Computed values

Mg5Au6Ge (Cmmm) by r2SCAN => ratio of absorption cross-section to particle volume for a small sphere suspended in water at wavelengths of 400 to 700 nm 10 μm²/μm³, ratio of absorption cross-section to particle volume for a small sphere suspended in water at wavelengths of 700 to 1350 nm 2.1 μm²/μm³
TiTaAlC (P-6m2) by r2SCAN => mean Bader effective charge QB of Ti 1.44 e, mean Bader effective charge QB of Ta 1.07 e, mean Bader effective charge QB of Al -0.51 e, mean Bader effective charge QB of C -2.00 e
TiNbWZn (P4mm) by r2SCAN => 3d orbital population per Ti atom (occupied states) 3.0, occupied Ti 3d band centre relative to EF -1.55 eV, 4d orbital population per Nb atom (occupied states) 4.5, occupied Nb 4d band centre relative to EF -2.12 eV, 5d orbital population per W atom (occupied states) 5.1, occupied W 5d band centre relative to EF -2.02 eV
Gd2RuAl3 (P6_3/mmc) by r2SCAN => net magnetic moment μ 2.46 μ_B/atom